crystal, symmetry, system, functional, remark, result
hexagonal ordered W0.75Mo0.25S2, P-6m2, -4.5% biaxial strain parallel to (0001), PBE+D3(BJ), -, energy relative to the unstrained structure 72.94 meV per atom; half-trace of the in-plane stress tensor (compression negative) -16.00 GPa
cubic SrTiO3, Pm-3m, +1% biaxial strain parallel to (001), rigid-ion Morse (force field), -, energy relative to the unstrained structure 1.870 meV per atom; half-trace of the in-plane stress tensor (compression negative) 2.443 GPa
MgZnO2, Pmn21, -3% uniaxial strain along [010], DFT-PBE, -, "energy relative to the unstrained structure 4.337 meV per atom; uniaxial stress (+ tensile, − compressive) -3.481 GPa"
wurtzite ZnO, -, "uniaxially strained by +2% along [0001], zero transverse strain", Tersoff (force field), -, "energy relative to the unstrained structure 3.197 meV per atom; uniaxial stress (+ tensile, − compressive) 4.333 GPa"
orthorhombic O9 Pb3 Ti2 Zr1, Pmm2, "uniaxially strained by +1.5% along [100], zero transverse strain", MACE-MPA-0 (machine-learned potential), doubtful: it relaxed to a cell whose proportions differ from the given one's by over 8%, "energy relative to the unstrained structure 1.646 meV per atom; uniaxial stress (+ tensile, − compressive) 2.335 GPa"
monoclinic Al6 As1 P2 Sb3, Cm, uniaxial strain ε = +0.8% along [001], PET-OMAD-S (machine-learned potential), -, "energy relative to the unstrained structure 0.436 meV per atom; uniaxial stress (+ tensile, − compressive) 0.690 GPa"
rhombohedral GeTe, -, -0.5% biaxial strain parallel to (11-20), DFT-PBE, -, energy relative to the unstrained structure 0.325 meV per atom; half-trace of the in-plane stress tensor (compression negative) -0.362 GPa
tetragonal Hg1 K1 O2 Rb1, I4mm, uniaxial strain ε = -1.2% along [001], DFT-PBE, -, "energy relative to the unstrained structure 0.711 meV per atom; uniaxial stress (+ tensile, − compressive) -0.764 GPa"